Simulation summary

* bixbyite In2O3 [Ia-3]: DFT (PBEsol) formation energy -1.65 eV per atom [experiment: formation enthalpy -930.9 kJ/mol (298 K)]
* ordered ZrSi1.5Ge2.5 [I-4m2]: MACE-MPA-0 (machine-learned potential) (remark: doubtful: it relaxed to a cell whose proportions differ from the given one's by over 8%) formation energy 0.21 eV per atom